First-principles data

Crystal, Space group, Case, Method, Result, lab value
chalcopyrite zinc tin arsenide, "I4̄2d, tetragonal", "cadmium dopant on a zinc site, substitution level 1/8", HSE06 hybrid DFT, calculated widest band gap in the vicinity of the Fermi level 0.622 eV; calculated ε(lowest unoccupied) − ε(highest occupied) 0.622 eV, undoped ZnSnAs2 (I-42d): band gap 0.7 eV
CuAgSiSSe2, P21, -, DFT-LDA, calculated E_g 0.63 eV, -